Relaxed structures from a DFT study of Ag on Zn's site in MgZnSe2 (P-4m2)

They can include metastable forms and reference structures, such as a clean host or a free molecule. Learned potentials proposed many of the starting structures, and made any amorphous part.

A periodic cell (AgMg12Se24Zn11, charge -1), relaxed in r2SCAN+rVV10:
48
Lattice="-4.0806 -8.1612 -5.8158 4.0806 -8.1612 5.8158 -8.1612 4.0806 5.8158" pbc="T T T"
Zn -6.156 -6.129 -2.952
Zn -2.028 -10.214 -2.88
Se -2.054 -12.265 -1.539
Se -6.123 -8.153 -1.519
Se -6.124 -4.1 -1.547
Se -2.038 -8.301 -1.427
Se -2.044 -3.957 -1.435
Mg -4.078 -12.244 0.003
Mg -0.023 -12.25 -0.003
Mg -8.159 -8.155 0.002
Mg -4.077 -8.174 0.009
Mg 0.002 -8.181 0.003
Mg -8.143 -4.076 0
Mg -4.088 -4.051 -0.003
Mg -0.009 -4.052 0.001
Se -0.143 -14.282 1.44
Se -8.01 -2.038 1.437
Se -4.099 -10.215 1.547
Se 0.005 -10.214 1.532
Se -8.152 -6.123 1.53
Se -4.085 -6.11 1.519
Se 0.01 -6.115 1.505
Se -4.034 -2.019 1.54
Se 0.035 -2.026 1.534
Zn -6.125 -10.212 2.936
Zn -2.034 -10.211 2.906
Zn 2.021 -10.201 2.94
Zn -6.115 -6.118 2.914
Zn -2.029 -6.106 2.88
Ag -10.197 -2.055 2.896
Zn -6.087 -2.035 2.882
Zn -1.996 -2.023 2.904
Se -6.135 -12.248 4.313
Se -6.122 -8.159 4.299
Se -2.033 -8.142 4.258
Se 2.019 -8.14 4.27
Se -6.108 -4.073 4.293
Se -2.032 -4.074 4.283
Se -6.119 -0.002 4.299
Mg -4.058 -8.164 5.812
Mg -0.008 -8.158 5.809
Mg 4.043 -8.153 5.816
Mg -4.071 -4.083 5.814
Se -4.107 -6.116 7.339
Se -0.069 -6.122 7.341
Se -4.072 -2.041 7.34
Zn -2.087 -6.121 8.739
Zn -6.122 -2.039 8.716

A periodic cell (AgMg12Se24Zn11, charge +1, atomic moments summing to 1.4 μB), relaxed in r2SCAN+rVV10:
48
Lattice="-4.0806 -8.1612 -5.8158 4.0806 -8.1612 5.8158 -8.1612 4.0806 5.8158" pbc="T T T"
Zn -6.131 -6.125 -2.918
Ag -2.046 -6.114 -2.908
Se -6.096 -4.089 -1.552
Se -2.052 -12.237 -1.544
Se -6.129 -8.149 -1.53
Se -2.052 -8.231 -1.443
Se -2.039 -4 -1.44
Mg -4.085 -12.232 -0.005
Mg -4.122 -8.159 0.047
Mg 0.023 -8.161 0.042
Mg -8.146 -4.106 -0.043
Mg -4.114 -4.072 0.042
Mg 0.025 -4.063 0.049
Se -0.072 -14.284 1.438
Se -4.083 -10.213 1.533
Se 0.004 -10.227 1.534
Se -8.16 -6.113 1.527
Se -4.085 -6.113 1.538
Se -0.003 -6.114 1.538
Se -8.083 -2.053 1.456
Se -4.09 -2.026 1.548
Se -0.009 -2.009 1.551
Zn -6.122 -10.207 2.906
Zn -2.046 -10.198 2.905
Zn -10.195 -6.11 2.888
Zn -6.121 -6.12 2.914
Zn -2.045 -6.115 2.912
Zn -6.116 -2.041 2.943
Zn -2.047 -2.038 2.933
Se -6.112 -12.25 4.275
Se -6.111 -8.164 4.276
Se -2.022 -8.159 4.274
Se 2.029 -8.161 4.275
Se -6.134 -4.085 4.298
Se -2.049 -4.079 4.292
Se -6.133 0.006 4.293
Mg -4.066 -8.151 5.78
Mg -0.004 -8.167 5.816
Mg -8.154 -8.138 5.764
Mg -4.083 -4.081 5.818
Mg -4.088 0.002 5.823
Se -4.075 -6.132 7.339
Se -0.004 -6.118 7.326
Se -4.078 -2.041 7.34
Zn -6.114 -6.124 8.702
Zn -2.036 -6.126 8.724
Zn -6.116 -2.039 8.699
Mg -4.076 -4.109 11.583

A periodic cell (AgMg12Se24Zn11, charge +3), relaxed in r2SCAN+rVV10:
48
Lattice="-4.0806 -8.1612 -5.8158 4.0806 -8.1612 5.8158 -8.1612 4.0806 5.8158" pbc="T T T"
Zn -6.643 -6.06 -2.57
Ag -2.007 -6.173 -1.875
Se -6.123 -8.151 -1.575
Se -1.986 -12.382 -1.487
Se -6.204 -4.005 -1.455
Se -2.038 -3.742 -1.375
Se -2.031 -8.572 -1.323
Mg -4.162 -8.184 0.031
Mg -8.151 -8.148 -0.007
Mg -12.144 -4.101 -0.031
Mg -8.33 -4.082 -0.012
Mg -4.14 -4.054 0.031
Mg 0.041 -4.012 0.078
Se -9.004 -1.988 1.433
Se 0.785 -14.253 1.464
Se -4.093 -10.235 1.508
Se -8.154 -6.108 1.501
Se -4.003 -6.123 1.485
Se 0.026 -6.123 1.513
Se -4.074 -2 1.501
Se -0.018 -10.24 1.581
Se 0.061 -1.979 1.576
Zn -6.168 -10.23 2.824
Zn -6.066 -6.087 2.773
Zn -2.089 -10.167 2.89
Zn -10.147 -6.352 2.882
Zn -1.98 -6.122 2.915
Zn -2.008 -2.049 2.854
Zn -5.677 -2.021 3.244
Se -6.156 -12.295 4.143
Se -6.171 -8.144 4.112
Se -6.151 -4.112 4.237
Se -2.034 -4.065 4.229
Se -2.086 -8.169 4.292
Se 2.086 -8.135 4.312
Se -6.143 0.048 4.282
Mg -4.2 -8.111 5.695
Mg -4.064 -4.125 5.741
Mg -0.003 -4.056 5.748
Mg -0.001 -8.155 5.756
Mg -8.065 -8.105 5.78
Mg -8.09 -4.123 5.885
Se -4.096 -2.075 7.247
Se -4.107 -6.146 7.268
Se -0.018 -6.11 7.259
Zn -2.072 -6.158 8.585
Zn -6.096 -5.995 8.637
Zn -6.054 -2.08 8.687

A periodic cell (AgMg12Se24Zn11, atomic moments summing to 0.7 μB), relaxed in r2SCAN+rVV10 with forces of up to 0.12 eV/Å left:
48
Lattice="-4.0806 -8.1612 -5.8158 4.0806 -8.1612 5.8158 -8.1612 4.0806 5.8158" pbc="T T T"
Zn -6.165 -6.135 -2.94
Se -2.044 -12.238 -1.535
Se -6.135 -8.154 -1.52
Se -6.122 -4.099 -1.548
Se -2.064 -8.236 -1.41
Se -2.014 -4.002 -1.43
Mg -4.127 -8.171 0.041
Mg -8.164 -8.146 0.011
Mg -8.153 -4.058 -0.01
Mg -4.103 -4.082 0.005
Se -0.112 -14.312 1.463
Se -4.098 -10.222 1.542
Se -0.005 -10.228 1.516
Se -8.153 -6.098 1.533
Se -4.086 -6.114 1.532
Se 0.009 -6.112 1.52
Se -8.046 -2.016 1.471
Se -4.037 -2.038 1.522
Se 0.021 -2.011 1.544
Zn -6.13 -10.212 2.926
Zn -2.045 -10.211 2.904
Zn -10.188 -6.098 2.908
Zn -6.117 -6.113 2.922
Zn -2.033 -6.11 2.895
Ag -10.206 -2.044 2.893
Zn -6.079 -2.025 2.893
Zn -2.019 -2.033 2.918
Se -6.132 -12.248 4.303
Se -6.117 -8.161 4.292
Se -2.025 -8.154 4.257
Se 2.012 -8.169 4.258
Se -6.111 -4.066 4.293
Se -2.034 -4.079 4.29
Se -6.112 0.003 4.297
Mg -8.161 -8.184 5.801
Mg -4.053 -8.158 5.788
Mg -0.011 -8.168 5.811
Mg 4.044 -8.17 5.781
Mg -8.134 -4.081 5.83
Mg -4.073 -4.078 5.814
Mg 0 -4.083 5.817
Mg -8.122 0.027 5.848
Se -4.094 -6.124 7.332
Se -0.052 -6.126 7.328
Se -4.077 -2.036 7.34
Zn -6.129 -6.14 8.705
Zn -2.067 -6.122 8.732
Zn -6.118 -2.038 8.707

A periodic cell (AgMg12Se24Zn11, charge +2, atomic moments summing to 0.7 μB), relaxed in r2SCAN+rVV10:
48
Lattice="-4.0806 -8.1612 -5.8158 4.0806 -8.1612 5.8158 -8.1612 4.0806 5.8158" pbc="T T T"
Zn -6.627 -6.064 -2.574
Ag -2.011 -6.138 -1.904
Se -6.121 -8.153 -1.564
Se -1.978 -12.345 -1.492
Se -6.197 -4.004 -1.463
Se -2.018 -8.536 -1.331
Se -2.036 -3.73 -1.327
Mg -4.068 -12.203 -0.063
Mg -12.131 -4.12 -0.054
Mg -8.163 -8.153 -0.002
Mg -4.133 -8.187 0.031
Mg -8.34 -4.077 -0.044
Mg -4.139 -4.063 0.036
Mg 0.054 -8.208 0.09
Mg 0.036 -4.05 0.095
Se 0.782 -14.268 1.404
Se -9.012 -2.005 1.407
Se -4.1 -10.228 1.514
Se -8.155 -6.089 1.471
Se -4.02 -6.121 1.482
Se 0.014 -6.136 1.538
Se -4.078 -2.005 1.52
Se 0.002 -10.252 1.587
Se 0.067 -1.993 1.571
Zn -6.172 -10.225 2.816
Zn -6.084 -6.089 2.769
Zn -2.083 -10.162 2.875
Zn -10.13 -6.3 2.887
Zn -2.014 -6.139 2.917
Zn -2.002 -2.053 2.857
Zn -5.683 -2.035 3.26
Se -6.149 -12.303 4.117
Se -6.151 -8.131 4.102
Se -2.031 -4.072 4.242
Se -2.068 -8.181 4.311
Se 2.094 -8.111 4.324
Se -6.154 -4.122 4.258
Se -6.153 0.043 4.277
Mg -4.205 -8.132 5.685
Mg 0.013 -8.164 5.763
Mg -8.047 -8.102 5.757
Mg -4.064 -4.123 5.763
Se -4.127 -6.165 7.264
Se -0.013 -6.111 7.26
Se -4.109 -2.068 7.252
Zn -2.086 -6.163 8.574
Zn -6.097 -5.994 8.685
Zn -6.079 -2.066 8.696

A periodic cell (AgMg24Se48Zn23, charge -1), relaxed in r2SCAN+rVV10:
96
Lattice="0 8.1612 11.6317 8.1612 -12.2419 0 8.1612 12.2419 0" pbc="T T T"
Mg 8.137 -8.163 0.004
Mg 8.155 -4.079 0.004
Mg 12.235 -4.081 0.006
Mg 4.088 0 0.011
Mg 16.301 -0.001 0.012
Mg 4.092 4.08 0.005
Mg 8.153 8.156 -0.001
Se 8.02 -10.2 1.444
Se 4.218 2.042 1.442
Se 8.159 -6.108 1.526
Se 4.076 -2.06 1.528
Se 8.158 -2.031 1.52
Se 12.24 -2.032 1.521
Se 8.197 2.044 1.518
Se 12.2 2.043 1.518
Se 4.074 6.133 1.528
Se 8.153 6.105 1.515
Se 12.239 6.106 1.515
Se 8.158 10.181 1.528
Zn 6.121 -6.13 2.905
Zn 10.195 -6.084 2.939
Zn 6.115 -2.034 2.909
Zn 10.2 -2.006 2.901
Ag 2.041 2.032 2.893
Zn 6.141 2.043 2.877
Zn 10.199 2.036 2.908
Zn 14.255 2.041 2.877
Zn 6.112 6.111 2.907
Zn 10.196 6.08 2.894
Zn 6.121 10.206 2.911
Zn 10.198 10.16 2.936
Se 6.117 -4.083 4.291
Se 10.196 -4.013 4.296
Se 6.13 0.003 4.291
Se 10.199 0.014 4.305
Se 14.265 0.003 4.291
Se 6.124 4.077 4.29
Se 10.195 4.06 4.295
Se 14.264 4.078 4.29
Se 10.195 8.087 4.289
Se 6.113 8.157 4.292
Se 2.032 4.222 4.355
Se 10.197 12.093 4.364
Mg 8.162 -8.133 5.803
Mg 8.157 -4.08 5.822
Mg 4.071 -0.022 5.81
Mg 8.154 -0.007 5.821
Mg 12.242 -0.008 5.822
Mg 4.062 4.108 5.802
Mg 8.153 4.078 5.808
Mg 12.235 4.077 5.808
Mg 4.071 8.163 5.821
Mg 8.158 8.16 5.815
Mg 12.233 8.159 5.815
Mg 8.162 12.221 5.811
Se 4.077 2.049 7.317
Se 8.165 2.043 7.337
Se 12.233 2.042 7.337
Se 8.163 6.111 7.335
Se 12.232 6.11 7.335
Se 8.157 14.292 7.317
Se 8.14 -6.11 7.364
Se 8.162 -2.042 7.355
Se 4.092 6.132 7.36
Se 4.073 10.2 7.356
Se 8.137 10.185 7.362
Se 12.259 10.183 7.362
Zn 6.126 -2.049 8.747
Zn 10.198 -2.042 8.747
Zn 6.108 2.048 8.698
Zn 10.199 2.035 8.729
Zn 2.037 6.125 8.725
Zn 6.13 6.12 8.724
Zn 10.198 6.118 8.718
Zn 14.263 6.117 8.729
Zn 6.109 10.193 8.747
Zn 10.199 10.198 8.713
Zn 6.128 14.289 8.699
Zn 10.198 14.286 8.695
Se 6.111 0.022 10.082
Se 10.196 0.006 10.114
Se 2.034 4.074 10.102
Se 6.122 4.077 10.101
Se 10.197 4.082 10.106
Se 14.27 4.074 10.104
Se 6.125 8.141 10.105
Se 14.265 8.14 10.106
Se 2.034 8.155 10.118
Se 10.195 8.154 10.101
Se 10.196 12.247 10.09
Se 6.12 12.263 10.083
Mg 4.077 4.075 11.629
Mg 8.155 8.169 11.63
Mg 12.233 8.167 11.63
Mg 8.152 12.234 11.615
Mg 12.239 12.233 11.615

A periodic cell (AgMg24Se48Zn23, atomic moments summing to 0.7 μB), relaxed in r2SCAN+rVV10:
96
Lattice="0 8.1612 11.6317 8.1612 -12.2419 0 8.1612 12.2419 0" pbc="T T T"
Mg 4.08 -4.065 0.003
Mg 8.164 -4.094 0.002
Se 8.038 -10.229 1.456
Se 8.169 -6.145 1.524
Se 4.073 -2.02 1.532
Se 8.162 -2.045 1.519
Se 12.247 -2.043 1.521
Se 8.196 2.046 1.516
Se 12.208 2.036 1.514
Se 4.204 2.065 1.459
Se 4.083 6.112 1.516
Se 8.158 6.122 1.516
Se 12.243 6.123 1.515
Se 8.159 10.209 1.521
Zn 6.122 -6.131 2.9
Zn 10.208 -6.131 2.897
Zn 6.121 -2.033 2.904
Zn 10.204 -2.037 2.895
Ag 2.04 2.035 2.897
Zn 10.202 2.038 2.906
Zn 14.243 2.024 2.881
Zn 6.16 2.056 2.883
Zn 6.12 6.116 2.901
Zn 10.2 6.115 2.889
Zn 6.123 10.206 2.907
Zn 10.195 10.21 2.905
Se 6.121 -4.084 4.276
Se 10.2 -4.079 4.28
Se 6.128 0.012 4.279
Se 10.199 -0.004 4.288
Se 14.262 -0.001 4.29
Se 6.141 4.083 4.287
Se 10.204 4.081 4.282
Se 14.277 4.068 4.274
Se 6.12 8.159 4.279
Se 10.203 8.152 4.28
Se 2.065 4.17 4.394
Se 10.176 12.148 4.402
Mg 8.155 -4.087 5.809
Mg 4.106 0.012 5.828
Mg 8.158 -0.002 5.812
Mg 12.234 -0.002 5.817
Mg 4.129 4.097 5.845
Mg 8.17 4.078 5.812
Mg 12.244 4.071 5.801
Mg 16.297 4.08 5.821
Mg 4.083 8.16 5.808
Mg 8.157 8.158 5.806
Mg 12.245 8.16 5.808
Mg 8.109 12.231 5.851
Se 8.158 -6.118 7.348
Se 8.164 -2.045 7.335
Se 4.086 2.049 7.35
Se 8.165 2.039 7.339
Se 12.242 2.041 7.34
Se 8.165 6.117 7.334
Se 12.232 6.109 7.322
Se 4.081 10.198 7.339
Se 12.245 10.198 7.34
Se 8.163 14.29 7.341
Se 4.091 6.14 7.359
Se 8.151 10.179 7.353
Zn 6.123 -2.046 8.716
Zn 10.202 -2.042 8.719
Zn 6.124 2.045 8.72
Zn 10.203 2.035 8.72
Zn 2.041 6.124 8.725
Zn 6.133 6.12 8.726
Zn 10.201 6.117 8.715
Zn 14.268 6.11 8.703
Zn 6.116 10.195 8.728
Zn 10.201 10.199 8.72
Zn 6.125 14.294 8.712
Zn 10.202 14.284 8.719
Se 6.115 0.002 10.082
Se 10.205 -0.003 10.099
Se 2.042 4.082 10.103
Se 6.125 4.081 10.107
Se 10.202 4.077 10.099
Se 14.279 4.084 10.103
Se 14.257 8.141 10.073
Se 2.034 8.164 10.102
Se 6.127 8.152 10.098
Se 10.198 8.154 10.096
Se 10.208 12.243 10.095
Se 6.142 12.257 10.072
Mg 8.153 -0.025 11.613
Mg 12.24 4.077 11.628
Mg 4.083 8.181 11.621
Mg 8.161 8.166 11.63
Mg 12.236 8.16 11.624
Mg 16.29 8.153 11.596
Mg 4.109 12.244 11.596
Mg 8.166 12.241 11.62
Mg 12.246 12.237 11.624
Mg 8.161 16.329 11.628

A periodic cell (AgMg12Se24Zn11, charge -1), relaxed in HSE06:
48
Lattice="-4.0806 -8.1612 -5.8158 4.0806 -8.1612 5.8158 -8.1612 4.0806 5.8158" pbc="T T T"
Zn -2.029 -10.214 -2.88
Zn -6.156 -6.129 -2.949
Se -2.055 -12.265 -1.534
Se -6.122 -8.153 -1.514
Se -6.123 -4.1 -1.542
Se -2.038 -8.301 -1.421
Se -2.045 -3.957 -1.429
Mg -4.079 -12.244 0.003
Mg -0.022 -12.249 -0.003
Mg -8.158 -8.155 0.001
Mg -4.077 -8.175 0.009
Mg 0.002 -8.181 0.003
Mg -8.142 -4.076 0
Mg -4.088 -4.051 -0.003
Mg -0.008 -4.052 0.001
Se -0.145 -14.282 1.435
Se -8.01 -2.038 1.431
Se -4.098 -10.215 1.542
Se 0.003 -10.214 1.527
Se -8.153 -6.124 1.525
Se -4.084 -6.11 1.514
Se 0.008 -6.115 1.501
Se -4.033 -2.019 1.534
Se 0.033 -2.026 1.529
Zn -6.125 -10.211 2.935
Zn -2.034 -10.211 2.908
Zn 2.02 -10.202 2.94
Zn -6.115 -6.117 2.913
Zn -2.03 -6.106 2.882
Ag -10.198 -2.055 2.896
Zn -6.087 -2.034 2.881
Zn -1.996 -2.023 2.906
Se -6.134 -12.247 4.318
Se -6.121 -8.158 4.304
Se -2.032 -8.142 4.263
Se 2.018 -8.14 4.276
Se -6.107 -4.072 4.298
Se -2.031 -4.074 4.289
Se -6.118 -0.001 4.303
Mg -4.057 -8.165 5.811
Mg -0.009 -8.158 5.81
Mg 4.043 -8.153 5.816
Mg -4.07 -4.083 5.813
Se -4.108 -6.116 7.333
Se -0.068 -6.123 7.336
Se -4.073 -2.041 7.335
Zn -2.087 -6.121 8.737
Zn -6.123 -2.04 8.716

A periodic cell (AgMg12Se24Zn11, net moment 1 μB), relaxed in HSE06:
48
Lattice="-4.0806 -8.1612 -5.8158 4.0806 -8.1612 5.8158 -8.1612 4.0806 5.8158" pbc="T T T"
Zn -6.174 -6.133 -2.939
Ag -2.056 -6.124 -2.929
Se -6.114 -4.1 -1.55
Se -2.054 -12.221 -1.542
Se -6.127 -8.151 -1.518
Se -2.039 -8.218 -1.402
Se -2.03 -4.023 -1.414
Mg -8.159 -8.151 0.009
Mg -4.125 -8.155 0.039
Mg -8.14 -4.069 -0.025
Mg -4.126 -4.081 0.024
Se -0.138 -14.293 1.44
Se -4.087 -10.212 1.529
Se -0.006 -10.229 1.514
Se -8.154 -6.1 1.521
Se -4.089 -6.111 1.536
Se 0.006 -6.111 1.528
Se -8.031 -2.034 1.45
Se -4.033 -2.034 1.522
Se 0.016 -2.009 1.527
Zn -6.12 -10.203 2.918
Zn -2.043 -10.207 2.909
Zn -10.191 -6.094 2.888
Zn -6.124 -6.116 2.925
Zn -2.038 -6.11 2.902
Zn -6.079 -2.033 2.888
Zn -2.015 -2.035 2.923
Se -6.122 -12.24 4.3
Se -6.118 -8.161 4.298
Se -2.026 -8.154 4.263
Se 2.019 -8.19 4.266
Se -6.106 -4.069 4.296
Se -2.039 -4.079 4.298
Se -6.109 0.001 4.296
Mg -8.174 -8.173 5.789
Mg -4.053 -8.167 5.787
Mg -0.012 -8.164 5.812
Mg -4.074 -4.08 5.823
Mg -0.004 -4.083 5.819
Mg -8.109 -4.077 5.852
Mg -8.109 0.011 5.851
Se -4.095 -6.135 7.327
Se -0.06 -6.126 7.326
Se -4.08 -2.036 7.344
Zn -6.13 -6.15 8.691
Zn -2.072 -6.117 8.734
Zn -6.119 -2.043 8.723
Mg -4.102 -4.08 11.597

A periodic cell (AgMg12Se24Zn11, charge +1, net moment 2 μB), relaxed in HSE06:
48
Lattice="-4.0806 -8.1612 -5.8158 4.0806 -8.1612 5.8158 -8.1612 4.0806 5.8158" pbc="T T T"
Zn -6.124 -6.127 -2.901
Ag -2.05 -6.103 -2.905
Se -2.053 -12.229 -1.534
Se -6.131 -8.153 -1.52
Se -6.095 -4.084 -1.542
Se -2.044 -8.235 -1.42
Se -2.031 -3.995 -1.407
Mg -8.153 -4.133 -0.059
Mg -4.14 -8.155 0.058
Mg -4.124 -4.075 0.056
Se -0.068 -14.29 1.403
Se -8.088 -2.058 1.421
Se -4.079 -10.212 1.527
Se 0.001 -10.225 1.528
Se -8.159 -6.118 1.52
Se -4.083 -6.114 1.543
Se -0.005 -6.115 1.542
Se -4.109 -2.023 1.544
Se -0.019 -2.011 1.547
Zn -6.124 -10.206 2.896
Zn -2.045 -10.198 2.905
Zn -10.197 -6.117 2.87
Zn -6.123 -6.118 2.912
Zn -2.045 -6.115 2.922
Zn -2.057 -2.039 2.936
Zn -6.124 -2.038 2.959
Se -6.113 -12.247 4.268
Se -6.111 -8.166 4.271
Se -2.024 -8.165 4.283
Se 2.026 -8.168 4.28
Se -6.13 -4.086 4.302
Se -2.05 -4.078 4.3
Se -6.13 0.012 4.298
Mg -0.005 -8.163 5.817
Mg -8.148 -8.122 5.753
Mg -4.074 -8.126 5.767
Mg -4.083 -4.08 5.818
Mg -0.011 -4.071 5.812
Mg -4.088 -0.001 5.822
Mg -8.115 -4.077 5.871
Mg -8.115 0.015 5.879
Se -4.07 -6.127 7.333
Se 0.015 -6.117 7.324
Se -4.081 -2.041 7.333
Zn -6.111 -6.123 8.688
Zn -2.029 -6.126 8.717
Zn -6.114 -2.039 8.699
Mg -4.073 -4.13 11.569

A periodic cell (AgMg12Se24Zn11, charge +3), relaxed in HSE06 with forces of up to 0.31 eV/Å left:
48
Lattice="-4.0806 -8.1612 -5.8158 4.0806 -8.1612 5.8158 -8.1612 4.0806 5.8158" pbc="T T T"
Zn -6.647 -6.057 -2.56
Ag -2 -6.169 -1.867
Se -6.125 -8.157 -1.568
Se -1.985 -12.371 -1.482
Se -6.211 -3.998 -1.436
Se -2.033 -3.753 -1.374
Se -2.027 -8.554 -1.323
Mg -8.154 -8.151 -0.009
Mg -4.171 -8.187 0.032
Mg -12.14 -4.1 -0.036
Mg -8.34 -4.083 -0.007
Mg -4.145 -4.054 0.033
Mg 0.052 -4.014 0.084
Se -9.052 -1.987 1.445
Se 0.794 -14.254 1.464
Se -4.082 -10.235 1.493
Se -8.152 -6.108 1.489
Se -4.001 -6.125 1.465
Se 0.016 -6.127 1.5
Se -4.073 -1.999 1.49
Se -0.026 -10.248 1.567
Se 0.057 -1.975 1.568
Zn -6.167 -10.233 2.811
Zn -6.066 -6.097 2.77
Zn -2.091 -10.165 2.897
Zn -10.144 -6.348 2.876
Zn -1.989 -6.126 2.914
Zn -2.013 -2.053 2.856
Zn -5.661 -2.019 3.26
Se -6.16 -8.158 4.127
Se -6.154 -12.285 4.155
Se -6.148 -4.121 4.241
Se -2.034 -4.069 4.236
Se -2.086 -8.167 4.307
Se 2.09 -8.142 4.317
Se -6.144 0.058 4.289
Mg -4.2 -8.109 5.702
Mg -4.063 -4.122 5.742
Mg -0.001 -4.057 5.745
Mg 0.002 -8.152 5.753
Mg -8.062 -8.108 5.769
Mg -8.076 -4.128 5.889
Se -4.099 -2.073 7.236
Se -4.104 -6.144 7.261
Se -0.012 -6.108 7.253
Zn -2.067 -6.148 8.586
Zn -6.099 -5.994 8.629
Zn -6.057 -2.079 8.684

A periodic cell (AgMg12Se24Zn11, charge +3), relaxed in HSE06 with forces of up to 0.18 eV/Å left:
48
Lattice="-4.0806 -8.1612 -5.8158 4.0806 -8.1612 5.8158 -8.1612 4.0806 5.8158" pbc="T T T"
Zn -6.644 -6.052 -2.559
Ag -2.003 -6.159 -1.871
Se -6.131 -8.154 -1.569
Se -1.985 -12.378 -1.485
Se -6.214 -3.991 -1.442
Se -2.008 -8.591 -1.3
Se -2.044 -3.702 -1.333
Mg -8.16 -8.152 -0.005
Mg -4.179 -8.175 0.032
Mg -12.135 -4.101 -0.048
Mg -8.337 -4.086 -0.011
Mg -4.17 -4.059 0.049
Se 0.757 -14.239 1.455
Se -4.076 -10.23 1.486
Se -8.152 -6.106 1.487
Se -4.008 -6.125 1.47
Se 0.014 -6.136 1.513
Se -9.059 -2.006 1.453
Se -4.065 -1.996 1.495
Se -0.022 -10.253 1.569
Se 0.049 -1.982 1.555
Zn -6.166 -10.225 2.806
Zn -6.071 -6.098 2.77
Zn -2.089 -10.16 2.897
Zn -10.146 -6.359 2.861
Zn -2 -6.132 2.914
Zn -2.013 -2.055 2.861
Zn -5.663 -2.025 3.255
Se -6.14 -12.277 4.144
Se -6.143 -8.152 4.12
Se -6.144 -4.122 4.241
Se -2.031 -4.073 4.234
Se -2.08 -8.168 4.308
Se 2.085 -8.139 4.325
Se -6.14 0.053 4.277
Mg -4.196 -8.115 5.701
Mg -4.06 -4.122 5.742
Mg -0.003 -4.057 5.743
Mg -8.053 -8.1 5.752
Mg -0.007 -8.15 5.759
Mg -8.057 -4.131 5.906
Mg -8.091 0.041 5.906
Se -4.096 -2.075 7.235
Se -4.1 -6.146 7.26
Se -0.008 -6.104 7.255
Zn -2.064 -6.145 8.587
Zn -6.098 -5.979 8.617
Zn -6.062 -2.081 8.67

A periodic cell (AgMg12Se24Zn11, charge +2, net moment 1 μB), relaxed in HSE06 with forces of up to 0.29 eV/Å left:
48
Lattice="-4.0806 -8.1612 -5.8158 4.0806 -8.1612 5.8158 -8.1612 4.0806 5.8158" pbc="T T T"
Zn -6.64 -6.065 -2.558
Ag -2.009 -6.133 -1.914
Se -6.118 -8.163 -1.556
Se -1.971 -12.333 -1.484
Se -6.198 -3.997 -1.446
Se -2.012 -8.521 -1.336
Se -2.031 -3.743 -1.323
Mg -4.065 -12.205 -0.066
Mg -12.125 -4.119 -0.058
Mg -4.134 -8.189 0.032
Mg -8.348 -4.079 -0.047
Mg -4.135 -4.062 0.039
Mg 0.064 -8.21 0.093
Mg 0.039 -4.05 0.1
Se 0.803 -14.272 1.388
Se -9.049 -2.012 1.399
Se -4.096 -10.229 1.505
Se -8.161 -6.091 1.458
Se -4.019 -6.123 1.475
Se 0.014 -6.138 1.53
Se -4.08 -2.005 1.513
Se 0.004 -10.258 1.576
Se 0.061 -1.988 1.558
Zn -6.173 -10.227 2.808
Zn -6.091 -6.097 2.766
Zn -2.081 -10.162 2.877
Zn -10.135 -6.298 2.879
Zn -2.014 -6.136 2.921
Zn -2.004 -2.06 2.857
Zn -5.676 -2.027 3.276
Se -6.151 -12.299 4.123
Se -6.148 -8.14 4.107
Se -2.077 -8.179 4.321
Se 2.1 -8.109 4.333
Se -6.151 -4.128 4.262
Se -2.033 -4.073 4.256
Se -6.157 0.057 4.291
Mg -4.215 -8.133 5.692
Mg 0.014 -8.164 5.758
Mg -8.039 -8.107 5.754
Mg -4.066 -4.122 5.766
Mg -4.083 0.008 5.808
Se -0.006 -6.111 7.248
Se -4.115 -2.064 7.244
Se -4.123 -6.165 7.262
Zn -2.077 -6.158 8.574
Zn -6.096 -5.993 8.69
Zn -6.082 -2.061 8.702

A periodic cell (AgMg12Se24Zn11, charge -1), relaxed in DD-RSH-CAM:
48
Lattice="-4.0806 -8.1612 -5.8158 4.0806 -8.1612 5.8158 -8.1612 4.0806 5.8158" pbc="T T T"
Zn -6.147 -6.127 -2.951
Zn -2.025 -10.198 -2.873
Se -2.054 -12.263 -1.525
Se -6.119 -8.151 -1.499
Se -6.121 -4.102 -1.524
Se -2.035 -8.277 -1.409
Se -2.042 -3.974 -1.422
Mg -0.025 -12.251 -0.001
Mg -4.074 -12.244 0.004
Mg -8.157 -8.156 0.001
Mg -4.071 -8.174 0.01
Mg 0.002 -8.182 0.003
Mg -8.145 -4.074 0
Mg -4.081 -4.052 -0.004
Mg -0.012 -4.053 0.001
Se -0.129 -14.284 1.422
Se -8.023 -2.038 1.422
Se -4.106 -10.215 1.53
Se 0.008 -10.216 1.512
Se -8.154 -6.123 1.508
Se -4.084 -6.11 1.498
Se 0.009 -6.115 1.477
Se -4.04 -2.02 1.523
Se 0.04 -2.026 1.517
Zn -6.131 -10.21 2.94
Zn -2.036 -10.214 2.904
Zn 2.023 -10.21 2.939
Zn -6.116 -6.115 2.912
Zn -2.027 -6.108 2.877
Zn 2.033 -6.124 2.897
Ag -10.198 -2.052 2.893
Zn -6.096 -2.028 2.887
Zn -1.997 -2.023 2.905
Se -6.136 -12.253 4.333
Se -6.125 -8.154 4.322
Se -2.033 -8.145 4.276
Se 2.019 -8.145 4.289
Se -6.109 -4.072 4.312
Se -2.031 -4.077 4.304
Se -6.121 0.001 4.326
Mg -4.06 -8.167 5.812
Mg -0.007 -8.159 5.81
Mg 4.043 -8.154 5.817
Mg -4.073 -4.082 5.813
Se -4.107 -6.117 7.315
Se -0.066 -6.123 7.322
Se -4.075 -2.04 7.32
Zn -2.086 -6.124 8.736
